Simulation summary

Q: What does HSE06 hybrid DFT give for NaAgCdSeS [P3m1] (+3% uniaxial strain along [1-100], other dimensions held)?
A: The calculated bandgap is 0.6 eV.

Q: What does r2SCAN+rVV10 give for orthorhombic LaPtAlGe [Cmcm]?
A: The calculated bandgap is 0.0 eV.